DFT results

DFT (r2SCAN) run on Rb3OsO4(OH)2 [P2_1/m] finished: other spins edge below the valence band top = 1.38 eV, other spins edge above the conduction band bottom = 0.18 eV
DFT (r2SCAN) run on La3RuPt2 [P4/mmm] finished: calculated band gap = 0.00 eV